Computed values

| Compound | System | Method | Remark | Isotropic ⁴⁵Sc hyperfine coupling constant A_iso [MHz] | (A_∥ − a_iso)/2 for the ⁴⁵Sc nucleus [MHz] |
|---|---|---|---|---|---|
| baddeleyite-type HfO₂ | Sc_Hf-C_O associate, charge 0, spin 1/2, on the O site with 3 Hf at a mean 2.08 Å, about C1 symmetry, nucleus: Sc with 6 O at 2.11 to 2.22 Å and 1 C at 2.29 Å, part of the defect, 2.29 Å from the atom with the most spin | DD-PBE0 on HSE06 geometries | transition-metal guests' couplings missed their lab check | 8.96 | 3.06 |